Formula & Symmetry & Case & Theory & Remark & Result \\
\hline
LiTi2O4 & I41/amd & - & DFT-r2SCAN & - & density of states within about 0.4 eV of the Fermi level 0.343 states/eV per atom \\
shandite Co3In2S2 & - & - & rVV10 & doubtful & density of states within about 0.4 eV of the Fermi level 0.687 states/eV per atom \\
TaWS4 & P-3m1 & As incorporated on the S sublattice (site 4 of 4), 12.5% As & r²SCAN+D3(BJ) & - & density of states within about 0.4 eV of the Fermi level 0.336 states/eV per atom \\
Na2HgSn & F-43m & - & revPBE+D3(BJ) & - & density of states within about 0.4 eV of the Fermi level 0.183 states/eV per atom \\
SrSnP & P4/nmm & - & DFT-r2SCAN & - & density of states within about 0.4 eV of the Fermi level 0.254 states/eV per atom \\
Co2NiSi6 & P-3m1 & neutral Si vacancy (next to 1 Co and 3 Ni), 36-atom cell & DFT (LDA) & - & density of states within about 0.4 eV of the Fermi level 0.309 states/eV per atom \\
SrAu5 & P6/mmm & - & DFT-r2SCAN & - & density of states within about 0.4 eV of the Fermi level 0.329 states/eV per atom \\
HfZrTiN3 & P3m1 & - & AM05 & - & density of states within about 0.4 eV of the Fermi level 0.339 states/eV per atom \\
FeNiP & P-62m & neutral Fe-on-P antisite (next to 3 Fe and 6 Ni), 27-atom cell & DFT-PBE & - & density of states within about 0.4 eV of the Fermi level 0.727 states/eV per atom; spin polarisation near the Fermi level -48.27 %; net spin moment of the cell 18.23 μB; largest spin moment on one atom 2.854 μB \\
W3NbS7Se & P3m1 & - & LDA (VWN) & - & density of states within about 0.4 eV of the Fermi level 0.206 states/eV per atom \\
tantalum monocarbide & I4/mmm & under -1.6% of biaxial strain in the (001) plane & DFT-PBEsol & - & density of states within about 0.4 eV of the Fermi level 0.303 states/eV per atom \\
ScBAs2 & Cm & Sn substituting for Sc (12-fold site), 1 in 9 & DFT-PBE & - & density of states within about 0.4 eV of the Fermi level 0.275 states/eV per atom \\
SnMoS2Se2 & P3m1 & - & r²SCAN+rVV10 & - & density of states within about 0.4 eV of the Fermi level 0.170 states/eV per atom \\
Ta4Nb2C3 & Cm & - & DFT-r2SCAN & - & density of states within about 0.4 eV of the Fermi level 0.373 states/eV per atom \\
PdPtSTe & Pmm2 & Sb incorporated on the Te sublattice, 12.5% Sb & DFT-PBEsol & - & density of states within about 0.4 eV of the Fermi level 0.250 states/eV per atom \\
germanium & P63/mmc & Zn at a substitutional site (site 1 of 2), 1 in 36 & DFT-PBEsol & - & density of states within about 0.4 eV of the Fermi level 0.466 states/eV per atom \\